Calculated properties

crystal; system; functional; remark; ΔEf at the gate-electrode Fermi level, N2 molecules as reference [eV]
N vacancy in a stack of monoclinic HfO2(010) between TiN(001) electrodes with 7.5 more O per nm²; 4.4 Å deep in the electrode from interface 1, site with 6 Ti nearest neighbours, areal density 9.4×10¹³ cm⁻²; DFT (r2SCAN); "one site in one model; not checked against measurements"; 3.08